DFT results

Co2Al4O9 [C2/m] by r²SCAN -> volume 9.3 Å3/atom
Mg2InO5B [P2/m] by PBEsol -> volume 10.5 Å3/atom
AlAuHgMgO4 [P2/m] by r2SCAN+rVV10 -> volume 11.8 Å3/atom
CuPdCl4 [Pbam] by r2SCAN+rVV10 -> volume 22.3 Å3/atom
Ni2Zr3S6 [R3c] by r2SCAN+rVV10 -> volume 18.2 Å3/atom
VCuTlCs2Te4 [Pna21] by r²SCAN -> volume 38.0 Å3/atom
V6CaO16 [Pm] by r²SCAN -> volume 12.9 Å3/atom
Sn4In7Mg4Y3N18 [P3] by r²SCAN -> volume 14.9 Å3/atom